TASK run on BaMgAsH (space group P4/nmm, No. 129) finished: electron band mass = 0.57 m0